DFT results

Pt8NiPd (P4/m), +0.8% biaxial strain in the (001) plane by CHGNet 0.3.0 (machine-learned potential) (remark: without LO-TO splitting) -> highest optical phonon frequency at Γ 156 cm⁻¹